Crystal; System; Functional; Cobalt 3d content of the orbital vacated by vertical electron removal [%]; Carbon 2p content of the orbital vacated by vertical electron removal [%]; rms radius of the orbital vacated by ionization without geometry relaxation [angstrom]
gaseous CoCp(thf); name: (cyclopentadienyl)(tetrahydrofuran)cobalt; ωB97M-V//ωB97X-D3(BJ); 92; 6; 1.0